crystal  system  method  remark  Cl 2p3/2 core-level binding energy (CLBE, from the surface's pre-adsorption vacuum level, aligned to one measured peak) [eV]
clean α-Al2O3(0001) surface  Cl atom (in Cl5Si2; bonded to Si, and to Al of the surface; Cl-Si 2.20 Å, Cl-surface Al 2.51 Å; one of 2 alike) of reacted Si2Cl6 (split into Cl5Si2 (on Al and O) and Cl (on Al)), θ = 0.73 nm⁻²  r2SCAN ΔSCF on r2SCAN+rVV10 geometries  its lab check passed, but had no case like this; other products may be lower  204.35